DFT results

[DD-RSH-CAM] monoclinic yttrium aluminum nitride (YAl3N4) [Cm, #8], P interstitial (P(i)), ordered phase of the alloy (remark: this charge state isn't settled): closest phosphorus–nitrogen distance, charge state -1 = 1.66 Å
[DD-RSH-CAM] monoclinic gallium aluminum nitride (GaAl7N8) [Cm, #8], P interstitial (P(i)), ordered phase of the alloy (remark: this charge state isn't settled): closest phosphorus–nitrogen distance, charge state +5 = 1.64 Å, closest phosphorus–nitrogen distance, charge state +3 = 1.71 Å, closest phosphorus–nitrogen distance, charge state 0 = 1.62 Å, closest phosphorus–nitrogen distance, charge state -1 = 1.69 Å
[DFT (r2SCAN)] monoclinic Al7BN8 [Cm, #8], P substituting for B (PB), ordered phase of the alloy (remark: this charge state isn't settled): closest phosphorus–nitrogen distance, charge state -4 = 1.86 Å, off-center displacement of P (charge state -4) = 0.68 Å
[DFT (r2SCAN)] α-silicon nitride [P31c, #159], P substituting for Si (PSi), 6c Wyckoff site, 4 N neighbors, mean distance 1.73 Å (remark: this charge state isn't settled): closest phosphorus–nitrogen distance, charge state -3 = 1.72 Å, off-center displacement of P (charge state -3) = 0.89 Å, closest phosphorus–nitrogen distance, charge state -5 = 1.90 Å, off-center displacement of P (charge state -5) = 0.95 Å
[hybrid DFT (HSE06)] orthorhombic silicon carbodiimide nitride [Aea2, #41], P substituting for Si (PSi): closest phosphorus–nitrogen distance, charge state +1 = 1.61 Å, off-center displacement of P (charge state +1) = 0.03 Å, closest phosphorus–nitrogen distance, charge state -1 = 1.73 Å, off-center displacement of P (charge state -1) = 0.47 Å
[DD-RSH-CAM] h-BN [P63/mmc], P on B's site (remark: this charge state isn't settled): closest phosphorus–nitrogen distance, charge state -1 = 1.69 Å, off-center displacement of P (charge state -1) = 0.70 Å
[DFT (r2SCAN)] monoclinic scandium aluminum nitride (ScAl7N8) [Cm, #8], P substituting for Al (PAl), ordered alloy, Wyckoff position 2a, coordinated by 4 N at an average distance of 1.91 Å: closest phosphorus–nitrogen distance, charge state -4 = 1.88 Å, off-center displacement of P (charge state -4) = 0.90 Å
[hybrid DFT (HSE06)] wurtzite aluminum nitride, P interstitial (P(i)): closest phosphorus–nitrogen distance, charge state +5 = 1.65 Å, closest phosphorus–nitrogen distance, charge state +3 = 1.72 Å, closest phosphorus–nitrogen distance, charge state +1 = 1.72 Å, closest phosphorus–nitrogen distance, charge state 0 = 1.65 Å, closest phosphorus–nitrogen distance, charge state -1 = 1.72 Å